Crystal & Symmetry & Theory & Incompressibility [GPa] \\
\hline
tetragonal Cs2K2Mg4SbP3 & I4mm & PBEsol & 23 \\
tetragonal Mg3AgZn2 & P4/mmm & PBEsol & 61 \\
monoclinic Ag2In2Zr2Te5Se & Pm & PBEsol & 32 \\
Cd8S6SeTe & R3m & PET-OMat-S (machine-learned potential) & 49 \\
tetragonal YMo2Si2C & P4/mmm & SevenNet-l3i5 (machine-learned potential) & 186 \\
cubic calcium indate (CaIn2O4) & Fd-3m & PBEsol & 131 \\
monoclinic RbKPb2S3 & Cm & PBEsol & 16 \\
Ga6AlP5As2 & R3m & PBEsol & 80 \\